- tetragonal ordered Al₀.₅In₀.₅O (space group I4mm, tetragonal), -2% uniaxial strain along [110]: r2SCAN+D4 (remark: without LO-TO splitting) highest optical phonon frequency at Γ 688 cm-1
- rhombohedral Be1 S4 Zn3 (space group R3m, rhombohedral), +0.8% uniaxial strain along [1-100]: r2SCAN meta-GGA (remark: without LO-TO splitting) highest optical phonon frequency at Γ 594 cm-1
- orthorhombic In3 Ni3 Rh3 Sc1 Y2 (space group Imm2, orthorhombic), -0.5% biaxial strain in the (010) plane: r2SCAN meta-GGA (remark: without LO-TO splitting) highest optical phonon frequency at Γ 239 cm-1
- BaRaPd2O6 (space group P3m1): r2SCAN meta-GGA (remark: without LO-TO splitting) highest optical phonon frequency at Γ 601 cm-1